r2SCAN+D3(BJ) run on Sc2ZnO4 in R3m, neutral Zn antisite on the Sc site (4-fold site), 28-atom cell finished: net spin moment of the cell = 1 μB, largest spin moment on one atom = 0.120 μB
GGA-PBEsol run on ordered Fe2Ga0.5Al2.5 in P4/mmm, Li-on-Ga substitution, 1 in 4 (remark: doubtful) finished: net spin moment of the cell = 6.574 μB
GGA-PBEsol run on MgCd2STe2 in P3m1, In-on-Cd substitution (next to 3 S and 1 Te), 1 in 8 (remark: doubtful) finished: net spin moment of the cell = 0.106 μB, largest spin moment on one atom = 0.023 μB
BLYP run on In5GaP5As in Pmm2, neutral In vacancy (site 3 of 5), 24-atom cell (remark: doubtful: the moment doesn't fit the electron count, so bands are partly filled on this k-mesh) finished: net spin moment of the cell = 0.700 μB, largest spin moment on one atom = 0.151 μB